Formula, Space group, Case, Theory, Remark, Energy relative to the P-62m phase [meV per atom]
orthorhombic AgZn₅, Cmmm, -, LAK, doubtful: it includes the strain energy of another functional's geometry, 45.24
hexagonal KS (dipotassium disulfide), P6₃/mmc, starting from the NiAs-type structure, rSCAN, doubtful: it includes the strain energy of another functional's geometry, 617.0